First-principles data

DFT-r2SCAN run on ZrV4N5 (Immm) finished: density = 6.416 g/cm³, mean nearest-neighbor separation = 2.042 Å, lattice parameter a = 2.990 Å, lattice parameter b = 4.220 Å, c-axis lattice parameter = 14.98 Å, mean distance between the vanadium site and the 6 closest atoms = 2.102 Å
DFT-PBEsol run on trigonal AgCuRu (No. 156) finished: density = 10.90 g/cm³, mean nearest-neighbor separation = 2.615 Å, lattice parameter a = 2.680 Å, c-axis lattice parameter = 6.673 Å, mean distance between the ruthenium site and the 12 closest atoms = 2.697 Å